DFT results

compound, symmetry, system, theory, result
Ir, Fm-3m, "atomic oxygen adsorbed on the (111) surface, unreconstructed (332) vicinal face with 12.5 Å terraces, close-packed B ledges (triangular microfacets) decorated with one oxygen atom per 8.1 Å, each in an fcc hollow and attached to 2 edge-row and 1 terrace Ir", DFT-PBEsol, height above the unrelaxed step edge 1.27 Å; offset from the unrelaxed step edge towards the lower terrace -0.77 Å; shortest O-Ir distance 2.04 Å
Ru, P6_3/mmc, "foreign Mn atom on the (0001) crystal face, unreconstructed vicinal (01-19) surface with alternating A and B steps, mean terrace width 10.5 Å, Mn adatom attached to the close-packed B step (triangular microfacet), one Mn per 8.1 Å of step length", DFT-PBEsol, height above the unrelaxed step edge -0.21 Å; offset from the unrelaxed step edge towards the lower terrace 2.25 Å; shortest Mn-Ru distance 2.44 Å
Mo, Im-3m, "solute Mg on the (110) surface, unreconstructed, with the step along [1-11], on the vicinal (5 4 -1) surface with terraces 11.5 Å wide, one Mg per 8.1 Å of step, with Mg in place of a top-layer Mo atom at the step's foot", DFT-PBEsol, height above the unrelaxed step edge -1.98 Å; offset from the unrelaxed step edge towards the lower terrace 1.44 Å; shortest Mg-Mo distance 2.77 Å
W, Im-3m, "foreign Mn atom on the (110) crystal face, (5 4 -1) vicinal slab, no reconstruction, steps ∥ [1-11], terraces 11.6 Å across, 1 step-bound Mn adatom/8.2 Å of step", DFT-PBEsol, height above the unrelaxed step edge -0.25 Å; offset from the unrelaxed step edge towards the lower terrace 2.41 Å; shortest Mn-W distance 2.50 Å
Cu, Fm-3m, "foreign Ga atom on the (111) crystal face, unreconstructed stepped (332) surface, 11.7 Å wide terraces, close-packed B steps with triangular microfacets, decorated with one Ga adatom every 7.6 Å along the edge", DFT-PBEsol, height above the unrelaxed step edge -0.11 Å; offset from the unrelaxed step edge towards the lower terrace 2.09 Å; shortest Ga-Cu distance 2.46 Å